Computed values

Q: What does PBE give for the (001) surface of Zr2TaC3 in I4/mmm (6.9 Å film)?
A: The work function is 3.40 eV.

Task: estimate the PBE+D3(BJ) result for a (101̄0)-oriented surface of AuCu₃Sn₄ in P3̄m1, no. 164 (t_film = 3.7 Å).
Answer: work function 4.38 eV

Task: estimate the SCAN result for a sheet of TaSSe in P63mc (4 layers) (remark: doubtful).
Answer: work function 5.66 eV

Q: What does r2SCAN give for a (001)-oriented surface of Zr₂N in P4₂/mnm, no. 136 (t_film = 8.2 Å)?
A: The work function is 3.00 eV.

Task: estimate the PBE+D3(BJ) result for a 2D form of HfTe₃ in P2₁/m, no. 11 (3-layer slab).
Answer: work function 4.65 eV

Q: What does PW91 give for a (110)-oriented surface of TeSe in P4/mmm, no. 123 (t_film = 14.3 Å)?
A: The work function is 4.67 eV.

Task: estimate the PBE result for a 2D form of TaSnS₂Se₂ in Pm, no. 6 (1 layer thick) (remark: doubtful).
Answer: work function 5.38 eV

Q: What does LDA give for a neutral vacant arsenic site (VAs) in a sheet of TiAsCl (36-atom simulation cell) (remark: doubtful)?
A: The work function is 4.53 eV.